First-principles data

According to binary-encounter-Bethe (BEB) theory on G0W0 levels//ωB97X-D3(BJ), gaseous ZrF4(NH3) (name: amminetetrafluorozirconium) (remark: not checked against measurements) has a total electron-impact ionization cross section at 15 eV of 0.186 Å², a total electron-impact ionization cross section at 20 eV of 2.14 Å², a total electron-impact ionization cross section at 30 eV of 5.62 Å², a total electron-impact ionization cross section at 50 eV of 9.34 Å², a total electron-impact ionization cross section at 70 eV of 10.9 Å² and a total electron-impact ionization cross section at 100 eV of 11.6 Å².
At the binary-encounter-Bethe (BEB) theory on G0W0 levels//ωB97X-D3(BJ) level, gaseous LaF3 (name: lanthanum trifluoride) (remark: not checked against measurements) shows a total electron-impact ionization cross section at 15 eV of 0.464 Å², a total electron-impact ionization cross section at 20 eV of 2.06 Å², a total electron-impact ionization cross section at 30 eV of 4.45 Å², a total electron-impact ionization cross section at 50 eV of 7.19 Å², a total electron-impact ionization cross section at 70 eV of 8.29 Å² and a total electron-impact ionization cross section at 100 eV of 8.71 Å².
According to binary-encounter-Bethe (BEB) theory on G0W0 levels//ωB97X-D3(BJ), gaseous MnF3 (name: manganese trifluoride) (remark: not checked against measurements) has a total electron-impact ionization cross section at 15 eV of 0.0744 Å², a total electron-impact ionization cross section at 20 eV of 1.16 Å², a total electron-impact ionization cross section at 30 eV of 3.20 Å², a total electron-impact ionization cross section at 50 eV of 5.39 Å², a total electron-impact ionization cross section at 70 eV of 6.35 Å² and a total electron-impact ionization cross section at 100 eV of 6.88 Å².
At the binary-encounter-Bethe (BEB) theory on G0W0 levels//ωB97X-D3(BJ) level, gaseous AuF2 (name: gold difluoride) (remark: not checked against measurements) shows a total electron-impact ionization cross section at 15 eV of 0.363 Å², a total electron-impact ionization cross section at 20 eV of 1.91 Å², a total electron-impact ionization cross section at 30 eV of 4.41 Å², a total electron-impact ionization cross section at 50 eV of 6.81 Å², a total electron-impact ionization cross section at 70 eV of 7.68 Å² and a total electron-impact ionization cross section at 100 eV of 8.01 Å².